DFT results

Q: What does transition-state theory on RPBE//r²SCAN+rVV10 give for the reaction AlCl3(g) → AlCl2* + Cl* (dissociative adsorption) at the two atoms of one dimer (bare Si and bare Si) on otherwise Cl-passivated Si(001)-(2 × 1) surface (2.36 nm² cell) (remark: r2SCAN+rVV10 missed its lab check on barriers)?
A: The base-10 log of the elementary-step rate constant, in s⁻¹, from the adsorbed initial state at 400 °C is 12.2, the base-10 log of the elementary-step rate constant, in s⁻¹, from the adsorbed initial state at 600 °C is 12.3, the base-10 log of the elementary-step rate constant, in s⁻¹, from the adsorbed initial state at 800 °C is 12.4 and the base-10 log of the elementary-step rate constant, in s⁻¹, from the adsorbed initial state at 1000 °C is 12.4.